Computed values

At the PBEsol level, a thin (100)-oriented layer of Ta7Mo (approximately 9 Å thick, {110} in cubic notation) shows an E_vac − EF of 4.79 eV.
At the r2SCAN level, the (010) surface of Ca2Ga3Al (space group Cm) (6.7 Å thin film) shows an E_vac − EF of 3.81 eV.
According to PBEsol, the (110) surface of MoNi2Zn (space group P4/mmm) (11.1 Å thin film) has an E_vac − EF of 4.55 eV.
At the HSE06 level, the (110) surface of Ti2ZnAl (space group P4/mmm) (7.9 Å thin film) shows an E_vac − EF of 4.03 eV.
According to r2SCAN+SOC, the (101) surface of SrY4In5 (space group P4/mmm) (11.1 Å film) has an E_vac − EF of 3.34 eV.
At the r2SCAN level, the (10-10) surface of Mg2Ir3Sb (space group P-3m1) (7.7 Å film) shows an E_vac − EF of 4.18 eV.
At the HSE06+D3(BJ) level, a sheet of RuS (space group P4/nmm) (2 layers) shows an E_vac − EF of 4.87 eV.
At the mBEEF level, the (11-20) surface of LaZnAsN (space group R3m) (5.9 Å thin film) shows an E_vac − EF of 4.04 eV.
At the PBEsol level, a thin (110)-oriented layer of CoPt2Cu (ca. 8 Å thick) shows an E_vac − EF of 5.22 eV.
At the r2SCAN level, the (001) surface of Ta2WMo6 (space group C2/m) (9.8 Å thin film) shows an E_vac − EF of 3.75 eV.
At the HISS level, the (010) surface of WSi2C3 (space group Imm2) (9.6 Å thin film) shows an E_vac − EF of 5.48 eV.
According to GAM, the (10-10) surface of Ca2RhIn3 (space group P63/mmc) (15.3 Å film) has an E_vac − EF of 3.11 eV.
According to LDA, the (110) surface of ZrAu2Al (space group Fm-3m) (9.3 Å thin film) has an E_vac − EF of 4.81 eV.
According to r2SCAN+rVV10, the (110) surface of WCo2Al (space group P4/mmm) (3.8 Å thin film) has an E_vac − EF of 4.69 eV.
According to PBEsol, the (110) surface of Pt3Ni5 (space group P4/mmm) (5.6 Å thin film) has an E_vac − EF of 5.36 eV.
According to mBEEF, the (110) surface of FeCr2Se4 (space group C2/m) (17.0 Å film) has an E_vac − EF of 5.21 eV.
At the r2SCAN level, the (100) surface of BaMnFeAs2 (space group I-4m2) (3.9 Å thin film) shows an E_vac − EF of 3.94 eV.
At the HSE06 level, the (100) surface of BaCu2Si (space group Pmmn) (12.5 Å thin film) shows an E_vac − EF of 2.82 eV.
According to LDA, the (11-20) surface of RuCo2Ag (space group P3m1) (3.9 Å film) has an E_vac − EF of 4.32 eV.
At the PBEsol level, the (110) surface of NiCuTe (space group F-43m) (10.2 Å thin film) shows an E_vac − EF of 4.78 eV.
At the LDA level, the (0001) surface of Ti3W4 (space group R-3m) (19.0 Å thin film) shows an E_vac − EF of 4.74 eV.
According to HSE06, the (0001) surface of Co2PtNi3 (space group R-3m) (12.4 Å film) has an E_vac − EF of 4.40 eV.
According to r2SCAN+SOC, the (110) surface of Hf4VC5 (space group I4/mmm) (9.1 Å thin film) has an E_vac − EF of 3.78 eV.
According to optB88-vdW, the (110) surface of AgIn4 (space group I4/m) (9.8 Å film) (remark: doubtful: the cells may differ in a second way, such as a distortion that only some of them made, so their differences needn't come from the stated change) has an E_vac − EF of 4.05 eV.
At the LDA level, the (110) surface of CaBi (space group P4/mmm) (5.2 Å thin film) shows an E_vac − EF of 4.04 eV.
At the r2SCAN level, the (100) surface of HfTi2Al2 (space group P4/mbm) (14.7 Å film) shows an E_vac − EF of 3.93 eV.
According to r2SCAN+SOC, the (100) surface of HfGe2 (space group Cmcm) (9.5 Å film) (remark: doubtful: the cell's symmetry or starting geometry may have kept it from a lower structure) has an E_vac − EF of 4.57 eV.
At the HSE06 level, the (001) surface of Cr2Rh3 (space group I4/mmm) (9.1 Å thin film) shows an E_vac − EF of 4.36 eV.
At the HSE12s level, the (100) surface of Pd6Au2Ag (space group C2/m) (8.4 Å film) shows an E_vac − EF of 5.01 eV.
At the r2SCAN level, the (110) surface of NbIr4Al5 (space group P4/mmm) (8.4 Å thin film) shows an E_vac − EF of 4.85 eV.
According to r2SCAN, the (11-20) surface of Ba2Au2SnAs (space group P-6m2) (4.6 Å film) has an E_vac − EF of 3.40 eV.
At the r2SCAN level, the (101) surface of CaLaCo4P4 (space group P4/mmm) (7.1 Å thin film) shows an E_vac − EF of 4.34 eV.